Computed values

formula; symmetry; theory; remark; result
rhombohedral Co3 Ga1 Mn2 S8; R-3m, no. 166; GGA-PBEsol; not the ground state; "N(E) within ~0.4 eV of EF 0.483 states/eV per atom; spin polarisation in the vicinity of the Fermi level -5.27 %; polycrystalline shear modulus in the Voigt-Reuss-Hill approximation 39.70 GPa; E_VRH 102.7 GPa; C11 137.6 GPa; C12 55.74 GPa"
Cu2InSeS2; Cc; vdW-DF-cx; -; N(E) within ~0.4 eV of EF 0.468 states/eV per atom